Simulation summary

At the r²SCAN+rVV10 level, In(CH3)3/Ru(10-10) (clean surface) (coverage 1.09 per nm², reacted: split into InCH3 (on Ru) and 2 × CH3 (on Ru), 2 In-C bonds opened) shows a nonlocal dispersion term of the adsorption energy of -0.69 eV.